compound & space group & case & theory & remark & result \\
\hline
CsLiBr₂ & #129 & neutral missing Br atom (6-fold site), 32 atoms/cell & RPBE & - & total spin magnetic moment of the cell 0.923 μB; maximum local spin moment 0.426 μB \\
ZnGa₂O₄ spinel & - & neutral missing Zn atom, 28 atoms/cell & SCAN & - & total spin magnetic moment of the cell 2 μB; maximum local spin moment 0.434 μB \\
α-quartz GeO₂ & - & neutral missing Ge atom, 27 atoms/cell & GGA-PBEsol & - & total spin magnetic moment of the cell 3.996 μB; maximum local spin moment 0.833 μB \\
In₂Ga₂AlN₅ & #160 & neutral missing Ga atom (site 2 of 2), 40 atoms/cell & LDA & doubtful & total spin magnetic moment of the cell 0.123 μB; maximum local spin moment 0.008 μB \\
MnTe & Cmc21 & neutral N interstitial, 32-atom cell & GGA-PBEsol & - & total spin magnetic moment of the cell 1 μB; maximum local spin moment 4.060 μB \\
Ga₂AlAs₃ & #156 & neutral antisite Ga on the As sublattice (next to 1 Al and 3 Ga), 54 atoms/cell & optB86b-vdW & doubtful & total spin magnetic moment of the cell 0.003 μB \\
Ga₄Al₄P₅As₃ & #8 & Sn replacing P (site 2 of 5), 1 of 10 replaced & LDA & doubtful: the moment doesn't fit the electron count, so bands are partly filled on this k-mesh & total spin magnetic moment of the cell 0.548 μB; maximum local spin moment 0.213 μB \\
2H-GeC & - & Co replacing Ge, 1 of 24 replaced & GGA-PBEsol & - & total spin magnetic moment of the cell 1 μB; maximum local spin moment 0.646 μB \\